reaction Mo(PhEt)2(g) + 16 H2O(g) → Mo(s) + 16 CO(g) + 26 H2(g), PhEt: ethylbenzene | r²SCAN+rVV10//rev-vdW-DF2 (remark: this method missed its lab check, putting depositions too far uphill) | electronic reaction energy 30.65 eV | reaction free energy with each gas at 1 bar (200 °C) 9.16 eV | reaction free energy with each gas at 1 bar (300 °C) 5.85 eV | reaction free energy with each gas at 1 bar (400 °C) 2.49 eV
reaction Ru(acac)2(CO)2(g) + 6 NH3(g) → Ru(s) + 6 HCN(g) + 6 CO(g) + 13 H2(g), acac: acetylacetonate | RPBE//rev-vdW-DF2 (remark: this method missed its lab check, putting depositions too far uphill) | electronic reaction energy 19.05 eV | reaction free energy with each gas at 1 bar (200 °C) 3.77 eV | reaction free energy with each gas at 1 bar (300 °C) 1.29 eV | reaction free energy with each gas at 1 bar (400 °C) -1.22 eV